Simulation summary

LDA run on tetragonal AgCd2AlTe4 in I-42m finished: hole eff. mass (directional harmonic avg.) = 0.196 m₀
rVV10 run on monoclinic C4H6N6O3 in C2/c, 2 GPa (remark: doubtful) finished: hole eff. mass (directional harmonic avg.) = 4.002 m₀
optB88-vdW run on C10H8Cl2CuI2N2 in P-1, +0.5% uniaxial strain along [100] finished: hole eff. mass (directional harmonic avg.) = 2.109 m₀, largest atomic spin magnetic moment = 0.475 μ_B
LDA+U run on triclinic C14H14Cl2N2OZn in P-1, 3 GPa (remark: doubtful) finished: hole eff. mass (directional harmonic avg.) = 1.782 m₀
r2SCAN run on rhombohedral Mg4ZnS5 in R-3m finished: hole eff. mass (directional harmonic avg.) = 0.978 m₀, median of the optical transition energies = 7.025 eV
PBEsol run on KAuH2S2 in Pm, on the lattice of RbAuH2S2 (remark: doubtful) finished: hole eff. mass (directional harmonic avg.) = 0.289 m₀
PBEsol run on monoclinic PbTiAs2O8 in C2/m finished: hole eff. mass (directional harmonic avg.) = 0.975 m₀
TM run on monoclinic HfSnS4 in C2/m finished: hole eff. mass (directional harmonic avg.) = 0.775 m₀